DFT results

compound; space group; theory; mean Ga–neighbor distance (6 nearest neighbors) [angstrom]
Y2Sc2In2GaN7; Imm2; DFT-PBEsol; 2.248
Sc2AlGa3N6; C2/m, no. 12; DFT (LDA); 2.118